crystal	space group	case	method	remark	result
β-Si3N4(0001) with 6.0 Si-H and 6.0 NH per nm²	-	etch step (*N)2(*NH)SiH + HF(g) + HF(g) → (*N)2(*NH)SiF + HF(g) + H2(g) (HF replacing H, with a second HF as the proton's relay), 1.50 nm² cell	HSE06-D3(BJ)//r2SCAN+rVV10 with a ωB97M-V cluster correction	not checked against measurements	co-adsorption energy of the two reactant molecules (negative if bound) -0.86 eV; reaction energy from separated reactants to separated products -1.52 eV; energy change on forming the adsorbed products from the separated reactants -1.94 eV; product desorption energy (total for both gas molecules) 0.42 eV
aqueous-phase conversion of [Zn(C$_{10}$H$_{13}$N$_{2}$O$_{8}$)]⁻ to [Zn(C$_{10}$H$_{12}$N$_{2}$O$_{8}$)]²⁻ with release of H⁺	-	ligand, in any protonation state: ethylenediaminetetraacetate	ωB97M-V/C-PCM//B3LYP-D4 with no outer waters and a literature proton hydration energy	the same calculation in ωB97M-V/SMD missed its lab check	acid dissociation constant (pKa) at 25 °C 2.6
the reaction CH2N* → CH2* + N* on Al/Cu-terminated θ-CuAl2(101)	-	-	rev-vdW-DF2	this method missed its lab check	E$_{TS}$ − E$_{IS}$, with the adsorbed reactant as initial state 1.32 eV
a free-standing (001) film of 6 cation layers cut from monoclinic (P21/c) ZrO2	-	2×1 cell, bare, doped with 2 Nd for Zr and 1 O vacancy per 54 Å² cell, dopants in the second cation layer	r2SCAN+rVV10	not checked against measurements; includes a lasting rearrangement of the host	Nd solution energy with hexagonal Nd$_{2}$O$_{3}$ as source and monoclinic ZrO$_{2}$ as sink -0.227 eV per Nd; change in vacuum-level discontinuity on dopant incorporation (surface near the dopants minus remote surface) -0.51 eV
Si(100)-(2×1):H with H–Si–Si–H dimers	-	Cl atom (bonded to Mo, and to Si of the surface) of intact adsorbed MoOCl4, θ = 0.85 nm⁻²	r2SCAN on r2SCAN+rVV10 geometries	partly dissociated, with a bond stretched by over 18%; at best metastable, as a reacted form is lower; a bond of the surface opens	ground-state Bader charge of Cl -0.71 e; Bader charge of Cl with the core hole (hole charge included) -0.04 e; screening electrons gained by the adsorbate with the core hole (Bader count, which overstates charge transfer) 0.18
C on Si's site near the interface of SiO2 on the polar faces of 4H-SiC (model 3)	-	1.6 Å into the 4H-SiC from interface 2, the C face, (000-1), of 4H-SiC against SiO2, at a site bonded to 4 C	r²SCAN	one site in one model; one charge is only metastable; the same calculation in HSE06 missed its lab check	thermodynamic charge-state transition energy (+2/+1) measured from the valence band top of 4H-SiC -0.26 eV; thermodynamic charge-state transition energy (+2/0) measured from the valence band top of 4H-SiC -0.14 eV; thermodynamic charge-state transition energy (+1/0) measured from the valence band top of 4H-SiC -0.02 eV; thermodynamic charge-state transition energy (0/-1) measured from the valence band top of 4H-SiC 3.09 eV
IrAl	Pm-3m	Ar at a vacancy trap on the Ir sublattice	r2SCAN+rVV10 on rescaled r2SCAN geometries	not checked against measurements; the real crystal is probably full of vacancies, unlike this ideal one; the small cell strains the interstitial, raising its energy	common logarithm of the vacancy content per matrix atom that puts half of the Ar in Ar–vacancy complexes at 100 °C -95.3; common logarithm of the vacancy content per matrix atom that puts half of the Ar in Ar–vacancy complexes at 400 °C -52.8; common logarithm of the vacancy content per matrix atom that puts half of the Ar in Ar–vacancy complexes at 800 °C -33.0
reaction Ir(MeCp)(cod)* → Ir(cyclo[CCH2CH2CHCHCH2CH2CH])(MeCp)* + H* on Ir(100)	-	cod: 1,5-cyclooctadiene	harmonic transition-state theory on r2SCAN+rVV10//rev-vdW-DF2	the same calculation in rev-vdW-DF2 missed its lab check on barriers; an adsorbate's ring lies on the surface, and has nearly left its metal	base-10 logarithm of the per-site reverse rate constant in s⁻¹ at 300 °C and unit coverages -23.7